First-principles data

Task: estimate the r²SCAN result for Co5Pd (Cmmm).
Answer: CIELAB lightness 84, a* (CIELAB colour) 1, CIELAB b* 0.00 and C* 1

Task: estimate the r²SCAN result for RhPdAuSn (Pmmm).
Answer: CIELAB lightness 79, a* (CIELAB colour) 0.00, CIELAB b* 3 and C* 3

Task: estimate the r2SCAN+rVV10 result for SrAu2Sb2 (P2_1/m).
Answer: CIELAB lightness 74, a* (CIELAB colour) 0.00, CIELAB b* 0.00 and C* 0.00

Q: What does r²SCAN give for Au8Zn5Ga (I-4)?
A: The CIELAB lightness is 94, the a* (CIELAB colour) is 0.00, the CIELAB b* is 3 and the C* is 3.

Q: What does r2SCAN+rVV10 give for SbTe3 (C2/m)?
A: The CIELAB lightness is 97, the a* (CIELAB colour) is 0.00, the CIELAB b* is 1 and the C* is 1.

Task: estimate the r²SCAN result for ZrRhIn (P-62m).
Answer: CIELAB lightness 78, a* (CIELAB colour) -1, CIELAB b* 0.00 and C* 1

Q: What does r²SCAN give for IrAg2Zn5 (I4/mmm)?
A: The CIELAB lightness is 80, the a* (CIELAB colour) is 4, the CIELAB b* is 10 and the C* is 11.

Task: estimate the r²SCAN result for MoNiPd4 (P2/m).
Answer: CIELAB lightness 87, a* (CIELAB colour) 0.00, CIELAB b* 2 and C* 2

Q: What does r²SCAN give for Ti4Mo3Ga (Pmmm)?
A: The CIELAB lightness is 81, the a* (CIELAB colour) is 0.00, the CIELAB b* is 4 and the C* is 4.

Task: estimate the r²SCAN result for Sc2TlP (R-3m).
Answer: CIELAB lightness 73, a* (CIELAB colour) 2, CIELAB b* 1 and C* 2

Q: What does r²SCAN give for ScCoIrB2 (I-4m2)?
A: The CIELAB lightness is 77, the a* (CIELAB colour) is -2, the CIELAB b* is 3 and the C* is 4.

Task: estimate the r²SCAN result for ZrAu6Ga (C2/m).
Answer: CIELAB lightness 81, a* (CIELAB colour) 2, CIELAB b* 2 and C* 3

Q: What does r²SCAN give for TiCu2P (I4_1/amd)?
A: The CIELAB lightness is 78, the a* (CIELAB colour) is 0.00, the CIELAB b* is 4 and the C* is 4.

Q: What does r²SCAN give for MgPt2Zn (P4/mmm)?
A: The CIELAB lightness is 81, the a* (CIELAB colour) is 0.00, the CIELAB b* is 5 and the C* is 5.

Task: estimate the r²SCAN result for ScW3B4 (Pmm2).
Answer: CIELAB lightness 79, a* (CIELAB colour) 2, CIELAB b* 5 and C* 5

Q: What does r²SCAN give for LaMgN3 (P-1)?
A: The CIELAB lightness is 48, the a* (CIELAB colour) is 2, the CIELAB b* is -12 and the C* is 12.

Q: What does r²SCAN give for Nb2InC MAX phase?
A: The CIELAB lightness is 74, the a* (CIELAB colour) is 2, the CIELAB b* is -5 and the C* is 6.

Q: What does r²SCAN give for HfMnCo2 (Fm-3m)?
A: The CIELAB lightness is 76, the a* (CIELAB colour) is 2, the CIELAB b* is -3 and the C* is 4.

Q: What does r²SCAN give for GaSn (Pm-3m)?
A: The CIELAB lightness is 96, the a* (CIELAB colour) is -1, the CIELAB b* is -1 and the C* is 1.

Q: What does r²SCAN give for Y2Si (Cmcm)?
A: The CIELAB lightness is 78, the a* (CIELAB colour) is -5, the CIELAB b* is 4 and the C* is 7.

Task: estimate the r²SCAN result for Ni3VS4 (P-43m).
Answer: CIELAB lightness 68, a* (CIELAB colour) -3, CIELAB b* 1 and C* 3

Q: What does r²SCAN give for TiTa4Ir5 (P4/mmm)?
A: The CIELAB lightness is 76, the a* (CIELAB colour) is -2, the CIELAB b* is -5 and the C* is 6.

Q: What does r²SCAN give for Ga12Al6Sn (R-3m)?
A: The CIELAB lightness is 94, the a* (CIELAB colour) is 0.00, the CIELAB b* is 0.00 and the C* is 0.00.

Task: estimate the r²SCAN result for Zr6GeP2 (P-62m).
Answer: CIELAB lightness 83, a* (CIELAB colour) -6, CIELAB b* 21 and C* 22

Q: What does r²SCAN give for SrPtP (P2_13)?
A: The CIELAB lightness is 69, the a* (CIELAB colour) is -3, the CIELAB b* is -5 and the C* is 6.

Task: estimate the r²SCAN result for AgCu2SbS4 (I-42m).
Answer: CIELAB lightness 58, a* (CIELAB colour) 4, CIELAB b* -5 and C* 6

Q: What does r2SCAN+rVV10 give for Sr2RhAs (P2_1/m)?
A: The CIELAB lightness is 72, the a* (CIELAB colour) is -3, the CIELAB b* is 6 and the C* is 7.

Task: estimate the r²SCAN result for Zr3GaO (Cmcm).
Answer: CIELAB lightness 76, a* (CIELAB colour) -2, CIELAB b* 1 and C* 2

Q: What does r2SCAN+rVV10 give for C12H16AuS8 (P1)?
A: The CIELAB lightness is 45, the a* (CIELAB colour) is -2, the CIELAB b* is -3 and the C* is 4.

Task: estimate the r²SCAN result for MgV4Rh5 (P4/mmm).
Answer: CIELAB lightness 84, a* (CIELAB colour) 0.00, CIELAB b* 0.00 and C* 1

Q: What does r²SCAN give for Y5Pd4Ag (P4/mmm)?
A: The CIELAB lightness is 74, the a* (CIELAB colour) is 4, the CIELAB b* is 17 and the C* is 17.

Q: What does r²SCAN give for TmNi4As2 (P4_2/mnm)?
A: The CIELAB lightness is 75, the a* (CIELAB colour) is 3, the CIELAB b* is 5 and the C* is 6.